First-principles data

According to HSE06, a complex of a vacant Ga site and B at the Ga position (Va_Ga–B_Ga) in zincblende GaAs (charge -1, spin 1, about Cs symmetry, nucleus: As with 4 Ga at 2.45 to 2.48 Å, 6.87 Å from the atom with the most spin, mean of 2 alike) has a ⁷⁵As nuclear quadrupole coupling constant of 14.1 MHz, a ηQ of 0.65, a N↑ − N↓ in the atom's Voronoi cell of 0.042 electrons, a PAW-sphere s spin population of the atom of 0.001 electrons and a site-projected net spin of p character (PAW sphere) of 0.025 electrons.